| Compound | Case | Functional | Remark | Si 2p3/2 core-level binding energy (CLBE, from the surface's pre-adsorption vacuum level, aligned to one measured peak) [eV] | Si 2p3/2 binding energy shift relative to the substrate peak [eV] |
|---|---|---|---|---|---|
| clean Si0.5Ge0.5(100)-p(2×2) with buckled dimers | surface Si atom (bonded to Si and Ge, and to F and N of the adsorbate; 0.4 Å below the adsorbate-free surface's top heavy atom) beside reacted NF3 (split into FN (on Ge and Si), F (on Si) and F (on Ge)), adsorbate coverage of 0.82 per nm² | HSE06 ΔSCF on r²SCAN+rVV10 geometries | one random arrangement of the alloy; other products may be lower | 105.53 | 1.31 |
| pristine (10-10) facet of β-phase Si3N4 | Si atom (bonded to 4 Cl) of intact adsorbed SiCl4, adsorbate coverage of 0.76 per nm² | PBEsol ΔSCF on r²SCAN+rVV10 geometries | its lab check passed, but had no case like this; at best metastable, as a reacted form is lower; less sure, as electrons probably drifted into a level that the hole pulls down | 109.88 | 2.60 |
| OH-terminated α-cristobalite SiO2(101) bearing 4.9 single Si–OH groups per square nanometer | Si atom (in C4H11O2Si; bonded to H and 2 O, and to O of the surface) of the adsorbed product of the step O-Si(OEt)3* → O-SiH(OEt)2* + MeCH=O (earlier: Si(OEt)4 binds at O-H and loses OEt as EtOH), adsorbate coverage of 0.61 per nm² | PBEsol ΔSCF on r²SCAN+rVV10 geometries | its lab check passed, but had no case like this; the product may have lower forms | 108.06 | -0.34 |